Calculated properties

Calculations on tetragonal BaMg2GeSi (I4mm, #107) with r2SCAN yield a shear modulus of 42.6 GPa, an E-modulus of 99.8 GPa, a negative ratio of transverse to axial strain of 0.17, a ρ_calc of 3.92 g/cc, a B of 50.4 GPa and an elastic anisotropy index Aᵁ of 0.28. Calculations on hexagonal Sc3IrCu2Al3 (P-62m, #189) with r2SCAN yield a shear modulus of 41.9 GPa, an E-modulus of 112 GPa, a negative ratio of transverse to axial strain of 0.34, a ρ_calc of 5.82 g/cc, a B of 113 GPa and an elastic anisotropy index Aᵁ of 0.79. With r2SCAN, we obtain for Ca2GaVO6 (P21/c) a shear modulus of 101 GPa, an E-modulus of 258 GPa, a negative ratio of transverse to axial strain of 0.27, a ρ_calc of 4.62 g/cc, a B of 190 GPa and an elastic anisotropy index Aᵁ of 0.09. With r2SCAN, we obtain for hexagonal Zr3C2As (P63/mmc, #194) a shear modulus of 124 GPa, an E-modulus of 304 GPa, a negative ratio of transverse to axial strain of 0.23, a ρ_calc of 6.74 g/cc, a B of 187 GPa and an elastic anisotropy index Aᵁ of 0.14. Calculations on Sr5InGa4 (P4/mmm) with r2SCAN yield a shear modulus of 25.2 GPa, an E-modulus of 58.5 GPa, a negative ratio of transverse to axial strain of 0.16, a ρ_calc of 4.56 g/cc, a B of 28.6 GPa and an elastic anisotropy index Aᵁ of 0.25. With r2SCAN, we obtain for MnCu4In (F-43m) a shear modulus of 50.4 GPa, an E-modulus of 133 GPa, a negative ratio of transverse to axial strain of 0.32, a ρ_calc of 8.53 g/cc, a B of 126 GPa and an elastic anisotropy index Aᵁ of 0.16. Calculations on MgFeCrO4 (P4122) with r²SCAN+U yield a shear modulus of 86.4 GPa, an E-modulus of 225 GPa, a negative ratio of transverse to axial strain of 0.30, a ρ_calc of 4.51 g/cc, a B of 192 GPa and an elastic anisotropy index Aᵁ of 0.19. With r²SCAN+rVV10, we obtain for monoclinic BeCN2 (Cm, #8) a shear modulus of 77.5 GPa, an E-modulus of 191 GPa, a negative ratio of transverse to axial strain of 0.23, a ρ_calc of 2.30 g/cc, a B of 33.4 GPa and an elastic anisotropy index Aᵁ of 57. Calculations on monoclinic YPd4Pt (C2/m, #12) with r2SCAN yield a shear modulus of 51.0 GPa, an E-modulus of 138 GPa, a negative ratio of transverse to axial strain of 0.35, a ρ_calc of 11.9 g/cc, a B of 158 GPa and an elastic anisotropy index Aᵁ of 1.1. Calculations on BaSrGeO4 (P21/m) with r2SCAN yield a shear modulus of 20.8 GPa, an E-modulus of 55.8 GPa, a negative ratio of transverse to axial strain of 0.34, a ρ_calc of 5.05 g/cc, a B of 53.6 GPa and an elastic anisotropy index Aᵁ of 3.6. With r2SCAN, we obtain for tetragonal Pt5AlSb (P4/mmm, #123) a shear modulus of 75.1 GPa, an E-modulus of 201 GPa, a negative ratio of transverse to axial strain of 0.34, a ρ_calc of 16 g/cc, a B of 204 GPa and an elastic anisotropy index Aᵁ of 0.41. Calculations on antiperovskite potassium auride oxide with r²SCAN+rVV10 yield a shear modulus of 13.7 GPa, an E-modulus of 34.3 GPa, a negative ratio of transverse to axial strain of 0.26, a ρ_calc of 3.95 g/cc, a B of 23.5 GPa and an elastic anisotropy index Aᵁ of 0.86. With r2SCAN, we obtain for Ca2LaCu6 (P6/mmm) a shear modulus of 21.0 GPa, an E-modulus of 56.6 GPa, a negative ratio of transverse to axial strain of 0.35, a ρ_calc of 5.56 g/cc, a B of 59.4 GPa and an elastic anisotropy index Aᵁ of 0.24. When PdSe (P42/m) is measured, the density is 7.8 g/cm³. With r2SCAN, we obtain for PdSe (P42/mmc) a shear modulus of 13.8 GPa, an E-modulus of 39.4 GPa, a negative ratio of transverse to axial strain of 0.43, a ρ_calc of 7.04 g/cc, a B of 82.0 GPa and an elastic anisotropy index Aᵁ of 4.8. With r²SCAN+rVV10, we obtain for Cs2LiInCl6 (R-3m) a shear modulus of 13.4 GPa, an E-modulus of 33.8 GPa, a negative ratio of transverse to axial strain of 0.26, a ρ_calc of 3.65 g/cc, a B of 23.5 GPa and an elastic anisotropy index Aᵁ of 0.16. With r2SCAN, we obtain for rhombohedral ScHf2Zr4 (R-3m, #166) a shear modulus of 43.7 GPa, an E-modulus of 113 GPa, a negative ratio of transverse to axial strain of 0.29, a ρ_calc of 7.79 g/cc, a B of 91.1 GPa and an elastic anisotropy index Aᵁ of 0.12. With r2SCAN, we obtain for monoclinic Ba2BiV3O11 (P21/c, #14) a shear modulus of 25.2 GPa, an E-modulus of 66.0 GPa, a negative ratio of transverse to axial strain of 0.31, a ρ_calc of 5.07 g/cc, a B of 55.8 GPa and an elastic anisotropy index Aᵁ of 1.3. Calculations on Y6NiTe5 (C2/m) with r²SCAN+rVV10 yield a shear modulus of 35.4 GPa, an E-modulus of 87.0 GPa, a negative ratio of transverse to axial strain of 0.23, a ρ_calc of 5.96 g/cc, a B of 53.6 GPa and an elastic anisotropy index Aᵁ of 0.40. Calculations on tetragonal Mn2Pt9Cu (P4/mmm, #123) with r2SCAN yield a shear modulus of 85.0 GPa, an E-modulus of 227 GPa, a negative ratio of transverse to axial strain of 0.34, a ρ_calc of 18.1 g/cc, a B of 232 GPa and an elastic anisotropy index Aᵁ of 0.46. With r2SCAN, we obtain for Ba12Sr6Mg (R-3) a shear modulus of 4.2 GPa, an E-modulus of 10.9 GPa, a negative ratio of transverse to axial strain of 0.30, a ρ_calc of 3.07 g/cc, a B of 9.0 GPa and an elastic anisotropy index Aᵁ of 1.7. Calculations on tetragonal Ni4PdAlP (P4/mmm, #123) with r2SCAN yield a shear modulus of 97.0 GPa, an E-modulus of 251 GPa, a negative ratio of transverse to axial strain of 0.29, a ρ_calc of 7.97 g/cc, a B of 201 GPa and an elastic anisotropy index Aᵁ of 0.20. With r2SCAN, we obtain for La2AgIn3 (Cm) a shear modulus of 32.9 GPa, an E-modulus of 83.1 GPa, a negative ratio of transverse to axial strain of 0.26, a ρ_calc of 7.37 g/cc, a B of 58.3 GPa and an elastic anisotropy index Aᵁ of 0.27. Calculations on monoclinic C12H22Br2 (C2/c, #15) with r²SCAN+rVV10 yield a shear modulus of 7.6 GPa, an E-modulus of 18.9 GPa, a negative ratio of transverse to axial strain of 0.25, a ρ_calc of 1.76 g/cc, a B of 12.3 GPa and an elastic anisotropy index Aᵁ of 0.43. Calculations on rhombohedral SrPdCu2Ga4 (R-3m, #166) with r2SCAN yield a shear modulus of 35.9 GPa, an E-modulus of 92.9 GPa, a negative ratio of transverse to axial strain of 0.30, a ρ_calc of 6.92 g/cc, a B of 74.4 GPa and an elastic anisotropy index Aᵁ of 1.9. Calculations on triclinic C7H10N2O2 (P-1, #2) with r²SCAN+rVV10 yield a shear modulus of 7.7 GPa, an E-modulus of 19.6 GPa, a negative ratio of transverse to axial strain of 0.27, a ρ_calc of 1.47 g/cc, a B of 13.5 GPa and an elastic anisotropy index Aᵁ of 3.6. Calculations on rhombohedral Ti3IrTe6 (R-3, #148) with r2SCAN yield a shear modulus of 40.9 GPa, an E-modulus of 98.7 GPa, a negative ratio of transverse to axial strain of 0.21, a ρ_calc of 7.48 g/cc, a B of 55.7 GPa and an elastic anisotropy index Aᵁ of 0.38. With r2SCAN, we obtain for tetragonal Mg2CrRh5B2 (P4/mbm, #127) a shear modulus of 91.0 GPa, an E-modulus of 235 GPa, a negative ratio of transverse to axial strain of 0.29, a ρ_calc of 8.26 g/cc, a B of 184 GPa and an elastic anisotropy index Aᵁ of 0.19. Calculations on monoclinic Sc3Bi2Te (C2/m, #12) with r²SCAN+rVV10 yield a shear modulus of 39.6 GPa, an E-modulus of 99.2 GPa, a negative ratio of transverse to axial strain of 0.25, a ρ_calc of 7.17 g/cc, a B of 66.7 GPa and an elastic anisotropy index Aᵁ of 1.0. Calculations on tetragonal Pd3Pt2Au (P4/mmm, #123) with r2SCAN yield a shear modulus of 53.7 GPa, an E-modulus of 148 GPa, a negative ratio of transverse to axial strain of 0.38, a ρ_calc of 16.2 g/cc, a B of 202 GPa and an elastic anisotropy index Aᵁ of 1.1. With r²SCAN+U, we obtain for monoclinic SrCr2(SeO3)4 (P2/m, #10) a shear modulus of 36.5 GPa, an E-modulus of 91.1 GPa, a negative ratio of transverse to axial strain of 0.25, a ρ_calc of 4.35 g/cc, a B of 56.8 GPa and an elastic anisotropy index Aᵁ of 1.1. With r2SCAN, we obtain for cubic VCrFeAl (F-43m, #216) a shear modulus of 104 GPa, an E-modulus of 257 GPa, a negative ratio of transverse to axial strain of 0.24, a ρ_calc of 6.20 g/cc, a B of 162 GPa and an elastic anisotropy index Aᵁ of 0.30. Calculations on trigonal BiInIrO6 (P-31c, #163) with r2SCAN yield a shear modulus of 55.5 GPa, an E-modulus of 144 GPa, a negative ratio of transverse to axial strain of 0.30, a ρ_calc of 8.43 g/cc, a B of 110 GPa and an elastic anisotropy index Aᵁ of 0.84.